Calculated properties

At the PBEsol on HSE06 geometries level, the In–Se complex (In(Si)–Se(Si)) in diamond cubic silicon (charge 0, spin 1/2, about C3v symmetry, nucleus: In with 3 Si at 2.51 Å and 1 Se at 2.74 Å, part of the defect, 4.12 Å from the atom with the most spin) (remark: probably depends on the cell's size) shows a net unpaired spin inside the atomic Voronoi polyhedron of 0.019 electrons.

According to DD-PBE0 on HSE06 geometries, N on O's site next to interstitial Li in α-quartz SiO2 (space group P3221) (charge -1, spin 1/2, about C1 symmetry, nucleus: Si with 4 O at 1.66 to 1.74 Å, with the most spin) (remark: this charge is never the stable one) has a net unpaired spin inside the atomic Voronoi polyhedron of 0.518 electrons.

At the r2SCAN on HSE06 geometries level, a P substitutional on C next to a vanadium substitutional on Si in 4H-silicon carbide (space group P63mc, no. 186) (4H polytype, charge +1, spin 1/2, on the quasi-cubic site of C and the quasi-cubic site of Si, about Cs symmetry, nucleus: C with 4 Si at 1.86 to 1.89 Å, 4.03 Å from the atom with the most spin, mean of 2 alike) shows a net unpaired spin inside the atomic Voronoi polyhedron of 0.009 electrons.

At the r2SCAN on HSE06 geometries level, the Mg–Mg complex (Mg(In)–Mg(In)) in bixbyite indium(III) oxide (space group Ia-3, no. 206) (charge -1, spin 1/2, on the In site with 6 O at a mean 2.18 Å and the In site with 6 O at a mean 2.19 Å, about C1 symmetry, nucleus: Mg with 6 O at 2.10 to 2.18 Å, part of the defect, 2.1 Å from the atom with the most spin) (remark: this charge is never the stable one) shows a net unpaired spin inside the atomic Voronoi polyhedron of -0.007 electrons.

At the r2SCAN on HSE06 geometries level, the C–C complex (C(N)–C(N)) in disilicon dinitride oxide (space group Cmc21, no. 36) (charge -1, spin 1/2, about C1 symmetry, nucleus: C with 3 Si at 1.75 to 1.76 Å, part of the defect, 2.82 Å from the atom with the most spin) shows a net unpaired spin inside the atomic Voronoi polyhedron of 0.208 electrons.

At the DD-PBE0 on HSE06 geometries level, the Ta–Y complex (Ta(Hf)–Y(Hf)) in hafnia (space group Pca21, no. 29) (charge +1, spin 1/2, about C1 symmetry, nucleus: Ta with 7 O at 1.92 to 2.25 Å, part of the defect, 4.84 Å from the atom with the most spin) (remark: the electron may be partly the host's own) shows a net unpaired spin inside the atomic Voronoi polyhedron of 0.000 electrons.

According to DD-PBE0 on HSE06 geometries, a Sn substitutional on P (Sn(P)) in zinc-blende gallium phosphide (charge +1, spin 1, about C3v symmetry, nucleus: P with 4 Ga at 2.35 to 2.36 Å, 7.72 Å from the atom with the most spin, mean of 6 alike) (remark: the ground state is unsure) has a net unpaired spin inside the atomic Voronoi polyhedron of 0.023 electrons.

According to DD-PBE0 on HSE06 geometries, the Al–Ta complex (Al(Zr)–Ta(Hf)) in HZO (space group Pc, no. 7) (polar orthorhombic phase, Hf and Zr in alternate (001) planes, charge -1, spin 1/2, about C1 symmetry, nucleus: Hf with 7 O at 2.04 to 2.25 Å, 3.49 Å from the atom with the most spin) has a net unpaired spin inside the atomic Voronoi polyhedron of 0.003 electrons.

At the HSE06 level, Si on Y's site next to a vacancy of O in cubic Y2O3 (space group Ia-3) (charge +2, spin 1/2, on the Y site with 6 O at a mean 2.28 Å, about C1 symmetry, nucleus: Y with 5 O at 2.19 to 2.46 Å, with the most spin) shows a net unpaired spin inside the atomic Voronoi polyhedron of 0.233 electrons, a s-orbital spin population in the atom's PAW sphere of 0.017 electrons, an integrated p spin density inside the atomic PAW sphere of 0.043 electrons, a d-projected spin magnetization within the atom's PAW sphere of 0.056 electrons and a f-orbital spin population in the atom's PAW sphere of 0.003 electrons.

According to r2SCAN on HSE06 geometries, the Sc–vacancy complex (Sc(Mg)–V(O)) in rock-salt magnesium oxide (charge 0, spin 1/2, about C2v symmetry, nucleus: Sc with 5 O at 2.13 to 2.25 Å, part of the defect and with the most spin) has a net unpaired spin inside the atomic Voronoi polyhedron of 0.651 electrons.

According to r2SCAN on HSE06 geometries, the Nb–Zn complex (Nb(Sn)–Zn(Sn)) in rutile tin dioxide (space group P42/mnm, no. 136) (charge +1, spin 1, about C1 symmetry, nucleus: Sn with 6 O at 2.02 to 2.21 Å, 3.69 Å from the atom with the most spin) has a net unpaired spin inside the atomic Voronoi polyhedron of -0.008 electrons.

According to PBEsol on HSE06 geometries, the Si–vacancy complex (Si(As)–V(As)) in zinc-blende gallium arsenide (charge -1, spin 1/2, about C1 symmetry, nucleus: Ga with 4 As at 2.45 to 2.46 Å, 4.13 Å from the atom with the most spin) (remark: this charge is never the stable one) has a net unpaired spin inside the atomic Voronoi polyhedron of 0.028 electrons.